one oxygen atom replacing a host atom 4.0 Å beneath the (111) face of ferromagnetic nickel, oxygen relaxes away from the ideal site by BEEF-vdW on rescaled rev-vdW-DF2 geometries (remark: the same calculation in rev-vdW-DF2 missed its lab check on pure metals) -> substitutional formation energy (O from H2O(g) − H2(g), Ni to ferromagnetic solid Ni) 3.09 eV
As in place of one Si atom 4.2 Å below the Si-terminated MnP-type RhSi(011) surface, axes b < a < c by rev-vdW-DF2 (remark: this method missed its lab check on pure metals) -> ΔE for host + AsH3(g) → host with As in place of one Si + 3/2 H2(g) + Si(s) -0.10 eV
Si in place of one Ti atom 1.8 Å below the Si-terminated C54-TiSi2(111) surface, Si relaxes to an off-site position, axes chosen so that a < b < c by RPBE on rescaled rev-vdW-DF2 geometries (remark: the same calculation in rev-vdW-DF2 missed its lab check on pure metals; the clean surface is partly reconstructed) -> Si-for-Ti substitution energy vs. solid silicon and titanium 3.50 eV, solute segregation energy (zero at the corresponding site 4.7 Å deep, negative where this site is more stable) -0.46 eV
(112) slab of tetragonal WSi2 with one Hf atom substituted at the W site 5.1 Å below its Si-terminated surface by BEEF-vdW on rescaled rev-vdW-DF2 geometries (remark: the same calculation in rev-vdW-DF2 missed its lab check on pure metals) -> Hf-for-W substitution energy vs. solid hafnium and tungsten 0.40 eV
Nb-substituted W(110) (one host atom replaced in the top layer) by BEEF-vdW on rescaled rev-vdW-DF2 geometries (remark: the same calculation in rev-vdW-DF2 missed its lab check on pure metals) -> Nb-for-W substitution energy vs. solid niobium and tungsten -0.69 eV, solute segregation energy (zero at the corresponding site 4.4 Å deep, negative where this site is more stable) -0.31 eV
Ru(10-11) with one Ru atom 2.3 Å below the surface replaced by N, nitrogen relaxes away from the ideal site by RPBE on rescaled rev-vdW-DF2 geometries (remark: the same calculation in rev-vdW-DF2 missed its lab check on pure metals) -> ΔE for host + NH3(g) → host with N in place of one Ru + 3/2 H2(g) + Ru(s) 3.91 eV, solute segregation energy (zero at the corresponding site 4.4 Å deep, negative where this site is more stable) -0.39 eV
O in place of one Al atom 4.9 Å below the Al/Sc-terminated Al3Sc(111) surface, O relaxes off the site by RPBE on rescaled rev-vdW-DF2 geometries (remark: the same calculation in rev-vdW-DF2 missed its lab check on pure metals) -> formation energy of substitutional O on the Al site relative to H2O(g) − H2(g) and Al(s) 0.80 eV
S occupying a single Ru vacancy in CsCl-type RuSi, 2.2 Å below the mixed Ru–Si termination of the (110) surface by r2SCAN+rVV10 on rescaled rev-vdW-DF2 geometries (remark: the same calculation in rev-vdW-DF2 missed its lab check on pure metals; metastable, as the impurity lies over 1 eV lower away from the site) -> formation energy of substitutional S on the Ru site relative to H2S(g) − H2(g) and Ru(s) 4.43 eV, solute segregation energy (zero at the corresponding site 4.2 Å deep, negative where this site is more stable) -0.36 eV
substitutional I at the Si site 3.0 Å below the Co/Si-terminated CoSi(100) surface by RPBE on rescaled rev-vdW-DF2 geometries (remark: the same calculation in rev-vdW-DF2 missed its lab check on pure metals; the clean slab may be magnetic) -> substitution energy ΔE_sub (I source: HI gas minus 0.5 H2, Si sink: solid Si) 5.50 eV
Rh(100) with one Rh atom 3.7 Å below the surface replaced by O, oxygen relaxes away from the ideal site by RPBE on rescaled rev-vdW-DF2 geometries (remark: the same calculation in rev-vdW-DF2 missed its lab check on pure metals) -> formation energy of substitutional O on the Rh site relative to H2O(g) − H2(g) and Rh(s) 3.96 eV
Ge in place of one Pd atom 1.9 Å below the Pd(100) surface by BEEF-vdW on rescaled rev-vdW-DF2 geometries (remark: the same calculation in rev-vdW-DF2 missed its lab check on pure metals) -> Ge-for-Pd substitution energy vs. solid germanium and palladium -1.68 eV, solute segregation energy (zero at the corresponding site 3.9 Å deep, negative where this site is more stable) -0.04 eV
RuAl(100) slab with one In atom substituted at the Ru site 4.3 Å below its Al-terminated surface by rev-vdW-DF2 (remark: this method missed its lab check on pure metals) -> ΔE for host + InH3(g) → host with In in place of one Ru + 3/2 H2(g) + Ru(s) -0.99 eV